DFT results

We ran r2SCAN on tetragonal Sr2YTaO6 (I4/m) and found that its Ta–O nearest-neighbor distance is 1.99 Å, its Y–O nearest-neighbor distance is 2.21 Å and its Sr–O nearest-neighbor distance is 2.61 Å. When monoclinic NbNiTe2 (P21/c) is calculated with r²SCAN+rVV10, the Ni–Ni nearest-neighbor distance is 2.50 Å, the Ni–Te nearest-neighbor distance is 2.54 Å and the Ni–Nb nearest-neighbor distance is 2.66 Å. We ran r2SCAN on YInO3 (P63cm) and found that its In–O nearest-neighbor distance is 2.09 Å and its Y–O nearest-neighbor distance is 2.28 Å. We ran r2SCAN on rutile TiO2 (P42/mnm) and found that its Ti–O nearest-neighbor distance is 1.95 Å. We ran r²SCAN+rVV10 on cubic Rb2CaMgBr6 (Fm-3m) and found that its Mg–Br nearest-neighbor distance is 2.64 Å, its Ca–Br nearest-neighbor distance is 2.82 Å and its Rb–Br nearest-neighbor distance is 3.86 Å. When hexagonal BiSeBr (P63mc) is calculated with r²SCAN+rVV10, the Bi–Se nearest-neighbor distance is 2.84 Å and the Bi–Br nearest-neighbor distance is 3.07 Å. When orthorhombic Ag2SnSeS2 (Cmc21) is calculated with r²SCAN+rVV10, the Sn–S nearest-neighbor distance is 2.38 Å, the Ag–S nearest-neighbor distance is 2.51 Å and the Sn–Se nearest-neighbor distance is 2.60 Å. We ran r²SCAN+rVV10 on monoclinic Ta2PtSe2S4 (C2/m) and found that its Pt–S nearest-neighbor distance is 2.33 Å, its Pt–Se nearest-neighbor distance is 2.46 Å and its Ta–S nearest-neighbor distance is 2.48 Å.